DFT results

We ran PBEsol+DMFT on FeCoPt4Ni4 (No. 99) and found that its maximum PM-phase persistent d-shell moment is 2.581 μB and its instantaneous d-shell moment (maximum over sites) is 2.799 μB. When VN (vanadium nitride) (No. 109) is calculated with r²SCAN, the lattice parameter a is 2.677 Å, the lattice constant c is 9.509 Å, the mass per unit volume is 6.332 g cm⁻³ and the mean nearest-neighbour distance is 2.048 Å. Experiment gives VN (rocksalt, Fm-3m) a density of 6.04 g/cm³ (X-ray density). When VSn2 (No. 70) is calculated with SevenNet-l3i5 (machine-learned potential), the energy relative to the P6422 phase is -286.6 meV per atom. When BaCaTaNbO6 (No. 216) is calculated with HISS+SOC, the DOS near EF (about ±0.2 eV) is 0.227 states/eV per atom.